{"formula": "CoCrP2", "sg": "P21/m", "case": "(001) surface, 5.8 Å film", "xc": "HSE03", "remark": "doubtful: it includes the strain energy of another functional's geometry", "surface energy σ [J/m2]": 0.90}
{"formula": "RuPS(001) slab", "sg": "P2₁/c", "case": "10.8 Å thick", "xc": "DFT-r2SCAN", "remark": "doubtful: it includes the strain energy of another functional's geometry", "surface energy σ [J/m2]": 0.86}
{"formula": "Sc₃Ru₂Ni(110) slab", "sg": "P4/mmm", "case": "4.5 Å thick", "xc": "vdW-DF3-opt2", "remark": "doubtful: it includes the strain energy of another functional's geometry", "surface energy σ [J/m2]": 1.95}
{"formula": "NiAlGe(110) slab", "sg": "F4̄3m", "case": "9.9 Å thick", "xc": "DFT (LDA)", "remark": "doubtful: it includes the strain energy of another functional's geometry", "surface energy σ [J/m2]": 1.61}